formula	symmetry	functional	formation energy referenced to the Pm phases of In₅AlAs₂Sb₄ and In₅AlN₂Sb₄ [meV atom⁻¹]
In₅AlAsNSb₄	Pm	DFT-PBE	17.80